MgGeSi₂P₄ (I4̄) / PET-OMat-S (machine-learned potential) (remark: without LO-TO splitting) / highest Γ-point phonon frequency 463 cm^-1
Mg₄TiN₄ (magnesium titanium nitride) (P4̄3m), in the Mg₄ZrN₄ lattice / PET-MAD-S 1.6 (machine-learned potential) (remark: without LO-TO splitting) / highest Γ-point phonon frequency 575 cm^-1
MgIn (Pm-3m) / AM05 (remark: without LO-TO splitting) / highest Γ-point phonon frequency 185 cm^-1
AgNbS₃ (silver niobium sulfide) (R3c) / MACE-MPA-0+D3(BJ) (machine-learned potential) (remark: without LO-TO splitting) / highest Γ-point phonon frequency 390 cm^-1